- cubic GaAs, boron substituting for gallium paired with oxygen substituting for arsenic (B_{Ga}–O_{As}), charge 0, spin 1/2, about C3v symmetry, nucleus: As with 4 Ga at 2.45 to 2.46 Å, 5.85 Å from the atom with the most spin, mean of 3 alike: PBEsol on HSE06 geometries (remark: this charge is never the stable one) eQV_zz/h at the ⁷⁵As nucleus 6.73 MHz, Voronoi atomic spin population ρ 0.020 electrons